Computed values

Task: estimate the r2SCAN result for ZnAs2 [P21/c].
Answer: mean phonon frequency ⟨ω⟩ for Zn atoms 151 1/cm and mean phonon frequency ⟨ω⟩ for As atoms 181 1/cm

Task: estimate the r2SCAN result for MnRhTiSe4 [Cm, no. 8].
Answer: mean phonon frequency ⟨ω⟩ for Mn atoms 134 1/cm, mean phonon frequency ⟨ω⟩ for Rh atoms 143 1/cm, mean phonon frequency ⟨ω⟩ for Ti atoms 214 1/cm and mean phonon frequency ⟨ω⟩ for Se atoms 151 1/cm

Task: estimate the r2SCAN result for KTe3O6F [R-3, no. 148].
Answer: mean phonon frequency ⟨ω⟩ for K atoms 112 1/cm, mean phonon frequency ⟨ω⟩ for Te atoms 178 1/cm, mean phonon frequency ⟨ω⟩ for O atoms 407 1/cm and mean phonon frequency ⟨ω⟩ for F atoms 186 1/cm

Task: estimate the r2SCAN+U result for CaV2O5 [Pmmn, no. 59].
Answer: mean phonon frequency ⟨ω⟩ for Ca atoms 206 1/cm, mean phonon frequency ⟨ω⟩ for V atoms 369 1/cm and mean phonon frequency ⟨ω⟩ for O atoms 442 1/cm

Q: What does r2SCAN+rVV10 give for CaSb2F12 [P-1]?
A: The mean phonon frequency ⟨ω⟩ for Ca atoms is 223 1/cm, the mean phonon frequency ⟨ω⟩ for Sb atoms is 241 1/cm and the mean phonon frequency ⟨ω⟩ for F atoms is 320 1/cm.

Task: estimate the r2SCAN result for CsK(ClO4)2 [R-3m].
Answer: mean phonon frequency ⟨ω⟩ for Cs atoms 53 1/cm, mean phonon frequency ⟨ω⟩ for K atoms 116 1/cm, mean phonon frequency ⟨ω⟩ for Cl atoms 646 1/cm and mean phonon frequency ⟨ω⟩ for O atoms 473 1/cm

Q: What does r2SCAN give for TlHP2O7 [P2_1/c, no. 14]?
A: The mean phonon frequency ⟨ω⟩ for Tl atoms is 109 1/cm, the mean phonon frequency ⟨ω⟩ for H atoms is 1631 1/cm, the mean phonon frequency ⟨ω⟩ for P atoms is 629 1/cm and the mean phonon frequency ⟨ω⟩ for O atoms is 502 1/cm.

Q: What does r2SCAN give for K2Mo2O7 [P-1]?
A: The mean phonon frequency ⟨ω⟩ for K atoms is 121 1/cm, the mean phonon frequency ⟨ω⟩ for Mo atoms is 279 1/cm and the mean phonon frequency ⟨ω⟩ for O atoms is 436 1/cm.

Task: estimate the r2SCAN+rVV10 result for CuPdF4 [P21/c].
Answer: mean phonon frequency ⟨ω⟩ for Cu atoms 205 1/cm, mean phonon frequency ⟨ω⟩ for Pd atoms 188 1/cm and mean phonon frequency ⟨ω⟩ for F atoms 313 1/cm

Task: estimate the r2SCAN result for CaAuAs [P63/mmc].
Answer: average phonon frequency ⟨ω⟩ 122 1/cm, Debye temperature from the first moment of the phonon density of states 233 K, largest phonon band gap 25 1/cm, ZPVE 22.6 meV atom⁻¹ and isochoric specific heat capacity (298 K) 0.232 kJ/(kg K)

Q: What does r2SCAN give for YPtIn [P-62m, no. 189]?
A: The mean phonon frequency ⟨ω⟩ for Y atoms is 128 1/cm, the mean phonon frequency ⟨ω⟩ for Pt atoms is 88 1/cm and the mean phonon frequency ⟨ω⟩ for In atoms is 122 1/cm.

Q: What does r2SCAN give for paramelaconite (Cu4O3)?
A: The mean phonon frequency ⟨ω⟩ for Cu atoms is 184 1/cm and the mean phonon frequency ⟨ω⟩ for O atoms is 479 1/cm.

Task: estimate the r2SCAN+rVV10 result for CaIn4SnS8 [R3m, no. 160].
Answer: mean phonon frequency ⟨ω⟩ for Ca atoms 195 1/cm, mean phonon frequency ⟨ω⟩ for In atoms 107 1/cm, mean phonon frequency ⟨ω⟩ for Sn atoms 100 1/cm and mean phonon frequency ⟨ω⟩ for S atoms 212 1/cm

Task: estimate the r2SCAN result for Ba4Ir3O10 [Cmce].
Answer: average phonon frequency ⟨ω⟩ 285 1/cm, Debye temperature from the first moment of the phonon density of states 547 K, largest phonon band gap 61 1/cm, ZPVE 53.1 meV atom⁻¹ and isochoric specific heat capacity (298 K) 0.272 kJ/(kg K)

Task: estimate the r2SCAN result for Cd2OSe [Cmc2_1, no. 36].
Answer: average phonon frequency ⟨ω⟩ 177 1/cm, Debye temperature from the first moment of the phonon density of states 340 K, largest phonon band gap 88 1/cm, ZPVE 32.9 meV atom⁻¹ and isochoric specific heat capacity (298 K) 0.286 kJ/(kg K)

Task: estimate the r2SCAN result for Co2Ge (dicobalt germanide) [Pnma, no. 62].
Answer: mean phonon frequency ⟨ω⟩ for Co atoms 198 1/cm and mean phonon frequency ⟨ω⟩ for Ge atoms 192 1/cm

Task: estimate the r2SCAN+U+rVV10 result for alpha-CrF4 [P42/mnm].
Answer: mean phonon frequency ⟨ω⟩ for Cr atoms 368 1/cm and mean phonon frequency ⟨ω⟩ for F atoms 330 1/cm

Task: estimate the r2SCAN+U result for Sr2CoReO6 [R-3, no. 148].
Answer: mean phonon frequency ⟨ω⟩ for Sr atoms 120 1/cm, mean phonon frequency ⟨ω⟩ for Co atoms 206 1/cm, mean phonon frequency ⟨ω⟩ for Re atoms 196 1/cm and mean phonon frequency ⟨ω⟩ for O atoms 381 1/cm

Task: estimate the r2SCAN+rVV10 result for AcHICl [R3m, no. 160].
Answer: mean phonon frequency ⟨ω⟩ for Ac atoms 90 1/cm, mean phonon frequency ⟨ω⟩ for H atoms 902 1/cm, mean phonon frequency ⟨ω⟩ for I atoms 82 1/cm and mean phonon frequency ⟨ω⟩ for Cl atoms 160 1/cm

Q: What does r2SCAN give for SrIrO4 [Pbcm]?
A: The mean phonon frequency ⟨ω⟩ for Sr atoms is 133 1/cm, the mean phonon frequency ⟨ω⟩ for Ir atoms is 192 1/cm and the mean phonon frequency ⟨ω⟩ for O atoms is 430 1/cm.

Q: What does r2SCAN give for Al2WO6 [P-31m, no. 162]?
A: The mean phonon frequency ⟨ω⟩ for Al atoms is 417 1/cm, the mean phonon frequency ⟨ω⟩ for W atoms is 207 1/cm and the mean phonon frequency ⟨ω⟩ for O atoms is 516 1/cm.

Task: estimate the r2SCAN+U result for Li3Fe2(PO4)3 (lithium iron(III) phosphate) [R-3, no. 148].
Answer: mean phonon frequency ⟨ω⟩ for Li atoms 381 1/cm, mean phonon frequency ⟨ω⟩ for Fe atoms 250 1/cm, mean phonon frequency ⟨ω⟩ for P atoms 642 1/cm and mean phonon frequency ⟨ω⟩ for O atoms 509 1/cm

Q: What does r2SCAN give for Sc4N2S3 [C2/m]?
A: The mean phonon frequency ⟨ω⟩ for Sc atoms is 248 1/cm, the mean phonon frequency ⟨ω⟩ for N atoms is 498 1/cm and the mean phonon frequency ⟨ω⟩ for S atoms is 241 1/cm.

Task: estimate the r2SCAN result for HgZn2O3 [Fdd2, no. 43].
Answer: mean phonon frequency ⟨ω⟩ for Hg atoms 67 1/cm, mean phonon frequency ⟨ω⟩ for Zn atoms 177 1/cm and mean phonon frequency ⟨ω⟩ for O atoms 410 1/cm

Task: estimate the r2SCAN+rVV10 result for BaSnOTe [Pnma, no. 62].
Answer: mean phonon frequency ⟨ω⟩ for Ba atoms 94 1/cm, mean phonon frequency ⟨ω⟩ for Sn atoms 104 1/cm, mean phonon frequency ⟨ω⟩ for O atoms 347 1/cm and mean phonon frequency ⟨ω⟩ for Te atoms 82 1/cm

Task: estimate the r2SCAN result for chi-WCo3.
Answer: mean phonon frequency ⟨ω⟩ for W atoms 138 1/cm and mean phonon frequency ⟨ω⟩ for Co atoms 231 1/cm

Q: What does r2SCAN+U give for MgMn2F6 [P4_2/mnm, no. 136]?
A: The mean phonon frequency ⟨ω⟩ for Mg atoms is 339 1/cm, the mean phonon frequency ⟨ω⟩ for Mn atoms is 203 1/cm and the mean phonon frequency ⟨ω⟩ for F atoms is 278 1/cm.

Q: What does r2SCAN+U give for NiAu2GaO6 [C2/c, no. 15]?
A: The mean phonon frequency ⟨ω⟩ for Ni atoms is 296 1/cm, the mean phonon frequency ⟨ω⟩ for Au atoms is 160 1/cm, the mean phonon frequency ⟨ω⟩ for Ga atoms is 203 1/cm and the mean phonon frequency ⟨ω⟩ for O atoms is 484 1/cm.

Task: estimate the r2SCAN result for Lu2Hf2O7 (lutetium hafnate) [C2/m, no. 12].
Answer: mean phonon frequency ⟨ω⟩ for Lu atoms 137 1/cm, mean phonon frequency ⟨ω⟩ for Hf atoms 177 1/cm and mean phonon frequency ⟨ω⟩ for O atoms 426 1/cm

Task: estimate the r2SCAN result for YMgO(BO3) [Pnma].
Answer: mean phonon frequency ⟨ω⟩ for Y atoms 206 1/cm, mean phonon frequency ⟨ω⟩ for Mg atoms 275 1/cm, mean phonon frequency ⟨ω⟩ for B atoms 886 1/cm and mean phonon frequency ⟨ω⟩ for O atoms 473 1/cm

Q: What does r2SCAN give for YScO3 (yttrium scandate) [Pnma, no. 62]?
A: The mean phonon frequency ⟨ω⟩ for Y atoms is 176 1/cm, the mean phonon frequency ⟨ω⟩ for Sc atoms is 303 1/cm and the mean phonon frequency ⟨ω⟩ for O atoms is 406 1/cm.

Task: estimate the r2SCAN result for Ba2MgIrO6 [Fm-3m, no. 225].
Answer: mean phonon frequency ⟨ω⟩ for Ba atoms 113 1/cm, mean phonon frequency ⟨ω⟩ for Mg atoms 292 1/cm, mean phonon frequency ⟨ω⟩ for Ir atoms 206 1/cm and mean phonon frequency ⟨ω⟩ for O atoms 406 1/cm